Q: What does HSE06 give for triclinic Cd5S2Se2Te (#1) (ordered, space group Cm, 47% unlike pairs)?
A: The calculated energy band gap is 0.0 eV.

Q: What does GLLB-SC give for Ag3AsS4 (Pmn21) (+6.75% shear strain between [100] and [010])?
A: The calculated energy band gap is 1.4 eV.

Q: What does r2SCAN give for orthorhombic VCrAs2 (#26)?
A: The calculated energy band gap is 0.0 eV.

Task: estimate the r2SCAN result for tetragonal NiCu6Zn (#123) (+0.75% biaxial strain parallel to (001)).
Answer: calculated energy band gap 0.0 eV

Q: What does r2SCAN give for Ni2MnFe (Pmmm)?
A: The calculated energy band gap is 0.0 eV.

Task: estimate the r2SCAN-L result for tetragonal CeIrAl4Ga2 (#123) (at 3 gigapascals).
Answer: calculated energy band gap 0.0 eV

Q: What does r2SCAN give for orthorhombic Zn2AsN3 (#36)?
A: The calculated energy band gap is 1.9 eV.

Task: estimate the r2SCAN result for tetragonal Pd12AuPb3 (#123).
Answer: calculated energy band gap 0.0 eV

Q: What does GW (G0W0@r2SCAN) give for monoclinic Ge3Si3N8 (#5) (constrained to the Sn3Si3N8 lattice)?
A: The calculated energy band gap is 2.9 eV.

Task: estimate the PBEsol result for PdFeO2 (R-3m) (on the lattice of PdCoO2).
Answer: calculated energy band gap 0.0 eV

Task: estimate the GW (G0W0@r2SCAN) result for cubic Ba3CaS4 (#221).
Answer: calculated energy band gap 3.8 eV

Task: estimate the LDA result for rhombohedral Mg7CuO8 (#166).
Answer: calculated energy band gap 0.0 eV